Calculated properties

We ran r2SCAN on a nearest-neighbor Mg(Hf)–F(O) pair in monoclinic hafnium oxide (P21/c) (O site (3 × Hf, 2.04–2.14 Å), q = -1) (remark: such values missed their lab check, which had only other elements; the frozen core may make Hf's shifts 10 to 20% too large) and found that its initial-state chemical shift of the hafnium 4f binding energy for one atom 2.8 Å from the centre of the defect, referenced to the perfect lattice is -0.03 eV, its initial-state chemical shift of the hafnium 4f binding energy for one atom 3.1 Å from the centre of the defect, referenced to the perfect lattice is 0.12 eV, its initial-state chemical shift of the hafnium 4f binding energy for one atom 3.2 Å from the centre of the defect, referenced to the perfect lattice is -0.38 eV and its initial-state chemical shift of the hafnium 4f binding energy for one atom 3.4 Å from the centre of the defect, referenced to the perfect lattice is -0.39 eV.